We ran vdW-DF3-opt2 on a neutral platinum-on-sulfur antisite defect (site 3 of 6) in trigonal Nb2Pt3S6Se4 (P3m1, No. 156) (45-atom simulation cell, with respect to the elemental phases) (remark: doubtful: it includes the strain energy of another functional's geometry) and found that its E_f is 1.1 eV. When orthorhombic Mg5Pd2Cu (Pbam, No. 55) is calculated with HISS, the DOS within ~0.4 eV of EF is 0.271 states/eV per atom. In experiments on undoped ZnMoO4 (wolframite, P2/c), the band gap is 3.22 eV. We ran RS-DDH on copper at the zinc position in beta-ZnMoO4 (site fraction 1/4) (remark: doubtful) and found that its calculated widest DOS gap near the Fermi level EF is 2.971 eV. We ran DFT (LDA) on Sb3Te2 (R-3m) (remark: doubtful: it includes the strain energy of another functional's geometry) and found that its formation energy is 0.0 eV/atom. We ran HISS+SOC on selenium at the tellurium position in a sheet of WTe2 (12.5% Se doping) and found that its calculated widest DOS gap near the Fermi level EF is 1.150 eV and its calculated HOMO-LUMO energy gap ΔEHL is 1.150 eV. We ran RS-DDH on a neutral Fr vacancy (6-fold site) in Fr3LuF6 (I4/m) (30-atom cell) (remark: doubtful: the run may have ended in a false, metastable or unconverged electronic or spin state) and found that its calculated widest DOS gap near the Fermi level EF is 8.482 eV, its calculated HOMO-LUMO energy gap ΔEHL is 0.000 eV and its highest spin moment of any atom is 0.067 μB. When zinc at the manganese position (next to 6 Al and 6 Mn) in rhombohedral Mn5Al8 (site fraction 1/10) is calculated with HISS, the DOS within ~0.4 eV of EF is 0.338 states/eV per atom, the spin polarisation of the electronic states near the Fermi level is -22.14 %, the total magnetization of the cell is 31.11 μB and the highest spin moment of any atom is 3.901 μB. When monoclinic ordered Mg0.5Hg0.5Se0.125S0.125Te0.75 (Cm, No. 8) is calculated with PET-OMat-S (machine-learned potential), the Hill-averaged shear modulus GH is 12.75 GPa, the Hill-averaged Young's modulus is 34.18 GPa, the highest phonon frequency at q = 0 for the cell used in the calculation is 326.4 cm⁻¹, the alloy formation enthalpy from the P3m1 parent compounds Mg2Hg2STe3 and Mg2Hg2SeTe3 is -0.242 meV/atom, the VRH Poisson's ratio is 0.341 and the longitudinal wave speed cL in a polycrystal is 3.099 km s⁻¹. When a neutral As vacancy (site 4 of 5) in Al7P2As5 (Cm) (42-atom cell) is calculated with DFT (r2SCAN), the total magnetization of the cell is 1 μB and the highest spin moment of any atom is 0.097 μB. When the (110) orthorhombic BaPtPdAl2 surface (Cmme, No. 67) (4.5 Å slab) is calculated with hybrid DFT (HSE06), the E_vac − EF is 2.4 eV. When zirconium at the scandium position (next to 9 Ag and 1 Au) in tetragonal Sc2AuAg3 (P4mm, No. 99) (site fraction 1/8) is calculated with PET-OMAD-S (machine-learned potential), the substitutional energy is 0.7 eV. When S substituting for P in SrScP (P4/nmm) (1 in 8) is calculated with DFT (r2SCAN), the substitutional energy is -0.7 eV.